| Crystal | Space group | System | Method | (0001) out-of-plane strain [%] |
|---|---|---|---|---|
| GaN (gallium nitride) | R3m, #160 | -0.8% biaxial strain in the (0001) plane | r2SCAN | 0.360 |